{"formula": "amorphous Ga-Zn-O with Ga:Zn = 2:1", "case": "O atom (bonded to 2 Ga at 1.79 to 1.83 Å), melt-quench model no. 3, without defects", "xc": "LAK on r²SCAN geometries", "remark": "such values missed their lab check; a learned potential made the glass", "C_Q(¹⁷O) [MHz]": -5.31}
{"formula": "amorphous In-Ga oxide (In:Ga = 1:2)", "case": "O atom (bonded to 2 In and 1 Ga; 3.74 Å from the defect) at interstitial H (charge -1; as a hydroxyl; nearest metals Ga at 2.3 Å, Ga at 2.5 Å, Ga at 2.5 Å, Ga at 2.6 Å and In at 3.0 Å)", "xc": "LAK on r²SCAN geometries", "remark": "such values missed their lab check; a learned potential made the glass; metals trap two of the electrons, and in HSE06 such forms are almost never as stable as charge +1; includes a lasting rearrangement of the glass", "C_Q(¹⁷O) [MHz]": 5.31}
{"formula": "amorphous In-Zn-O with In:Zn = 1:2", "case": "O atom (bonded to 2 In and 2 Zn; 3.18 Å from the defect) at an O vacancy (charge +2; the missing O was bonded to 2 In and 2 Zn; nearest metals Zn at 2.1 Å, Zn at 2.3 Å, In at 2.4 Å, In at 2.4 Å and Zn at 2.8 Å)", "xc": "r²SCAN", "remark": "such values missed their lab check; a learned potential made the glass; includes a lasting rearrangement of the glass", "C_Q(¹⁷O) [MHz]": -2.57, "asymmetry parameter η of the electric field gradient tensor": 0.14}
{"formula": "amorphous multicomponent oxide with In, Ga and Zn cations in a mole ratio of 2:3:1", "case": "O atom (bonded to 2 Ga and 1 Zn; 2.62 Å from the defect) at an O vacancy (charge 0; the missing O was bonded to 1 In and 2 Ga; nearest metals In at 1.6 Å, Ga at 1.8 Å, Ga at 2.1 Å, In at 2.9 Å and In at 3.6 Å)", "xc": "HSE06 on r²SCAN geometries", "remark": "such values missed their lab check; a learned potential made the glass", "C_Q(¹⁷O) [MHz]": -4.02}
{"formula": "amorphous multicomponent oxide with In, Ga and Zn cations in a mole ratio of 2:1:2", "case": "O atom (bonded to 2 In, 1 Ga and 1 Zn; 2.82 Å from the defect) at an O vacancy (charge 0; the missing O was bonded to 2 In, 1 Ga and 1 Zn; nearest metals Zn at 1.5 Å, Ga at 1.6 Å, In at 2.7 Å, In at 2.7 Å and Zn at 3.2 Å)", "xc": "LAK on r²SCAN geometries", "remark": "such values missed their lab check; a learned potential made the glass", "C_Q(¹⁷O) [MHz]": -2.47}
{"formula": "amorphous multicomponent oxide with In, Ga and Zn cations in a mole ratio of 1:1:2", "case": "O atom (bonded to 1 In and 2 Zn; 2.81 Å from the defect) at interstitial H (charge -1; as H on metal; nearest metals Zn at 1.7 Å, Ga at 1.7 Å, Zn at 2.6 Å, Ga at 3.2 Å and In at 3.3 Å)", "xc": "LAK on r²SCAN geometries", "remark": "such values missed their lab check; a learned potential made the glass; usually not the lowest form at this charge; includes a lasting rearrangement of the glass", "C_Q(¹⁷O) [MHz]": -2.06}
{"formula": "amorphous In-Ga-O with In:Ga = 3:1", "case": "O atom (bonded to 3 In; 3.21 Å from the defect) at interstitial H (charge -1; as H on metal; nearest metals Ga at 1.6 Å, Ga at 2.9 Å, In at 2.9 Å, In at 3.0 Å and Ga at 3.2 Å)", "xc": "r²SCAN", "remark": "such values missed their lab check; a learned potential made the glass; usually not the lowest form at this charge", "C_Q(¹⁷O) [MHz]": 5.13, "asymmetry parameter η of the electric field gradient tensor": 0.40}
{"formula": "amorphous In-Zn-O with In:Zn = 2:1", "case": "O atom (bonded to 3 In; to 4 In without the defect; 1.76 Å from the defect) at an O vacancy (charge +2; the missing O was bonded to 4 In and 1 Zn; nearest metals Zn at 2.3 Å, In at 2.4 Å, In at 2.4 Å, In at 2.5 Å and In at 2.8 Å)", "xc": "HSE06 on r²SCAN geometries", "remark": "such values missed their lab check; a learned potential made the glass; includes a lasting rearrangement of the glass", "C_Q(¹⁷O) [MHz]": 4.17}